First-principles data

| Compound | Symmetry | Case | Functional | Result |
|---|---|---|---|---|
| NbS2Se2Sn | No. 12 | freestanding sheet, 1-layer slab | LDA | work function 5.74 eV |
| Al2In2NPAs2 | Pmm2 | - | r²SCAN | formation energy -0.41 eV/atom |
| FrOsF6 | R-3 | (11-20) surface, 12.1 Å film | r²SCAN | surface energy 0.10 J/m2 |
| AsAuSi | No. 1 | Sn_Si (site 2 of 2), site fraction 1/12 | PET-MAD-S 1.6 (machine-learned potential) | substitution energy 0.30 eV |